DFT results

crystal	space group	theory	result
NaAsF6	R-3	HSE	calculated least direct gap 8.41 eV
Mn3Br8	C2/m, no. 12	r2SCAN+rVV10	volume 27 Å³ per atom